First-principles data

Formula & Space group & Method & Result \\
\hline
K$_3$Bi$_2$(AsO$_4$)$_3$ & C2/c & r²SCAN & static k value 14.2 \\
K$_3$TlCl$_4$ & Pm$\bar{3}$m & an optimally tuned hybrid (PBE-based) & tuned short-range exact-exchange admixture 45.0 %; spread of the WF selected for tuning 3.28 Å² \\
As$_2$SeS$_2$ & P2$_1$ & HSE & calculated smallest valence-to-conduction band separation at the same k-point 2.28 eV \\
LaNiPt$_4$ & P$\bar{6}$m2 & r²SCAN & net magnetic moment μ 0.00 μB per atom \\
InSe (indium(II) selenide) & P3m1 & r2SCAN+rVV10 & average volume per atom 30.6 Å³/atom \\
Na$_2$TeO$_3$ (sodium tellurate(IV)) & Cm & r²SCAN & static k value 7.9 \\
MgS$_2$ & Pnnm & DFT-LDA & TDDFT absorption depth at 30.4 nm 386.4 nm; TDDFT absorption depth at 58.4 nm 22.3 nm; reflectivity at 30.4 nm (TDDFT) 0.18 %; reflectivity at 58.4 nm (TDDFT) 8.5 %; absorption length ratio L$_{abs}$(30.4 nm)/L$_{abs}$(58.4 nm) 17.3 \\
RhTeCl & C2/m & vdW-DF3-opt2 & average volume per atom 22.9 Å³/atom \\
elpasolite Rb$_2$NaYF$_6$ & Fm$\bar{3}$m & HSE & calculated smallest valence-to-conduction band separation at the same k-point 8.70 eV; theoretical density 3.72 g/cc; E$_{compound}$ − E$_{competing}$ phases -3 meV per atom \\
YHg2Tl & P4/mmm & r²SCAN & average volume per atom 24.5 Å³/atom \\
Cs$_3$Ag$_3$Sb$_2$ & R$\bar{3}$m & r2SCAN+rVV10 & net magnetic moment μ 0.00 μB per atom \\
Tl$_2$Se (dithallium selenide) & P31m & r2SCAN+rVV10 & average volume per atom 30.8 Å³/atom \\